compound  case  theory  remark  harmonic wavenumber (intensity-weighted mean) [cm-1]
hydroxylated α-cristobalite SiO2(101) (single silanols, 4.9 OH/nm²)  band of the O-H stretch of weakly hydrogen-bonded OH bonded to Si (the higher in wavenumber of 2 such; 2 modes per cell) at the reacting site before the step Ge-O-H* + HfCl4 → Ge-O-HfCl3* + HCl (earlier: GeCl4 binds at O-H and loses Cl as HCl, then H2O replaces the grafted group's Cl with OH, releasing HCl (three times)), cell area 1.6 nm²  PBEsol  such values missed their lab check in r2SCAN+rVV10  3607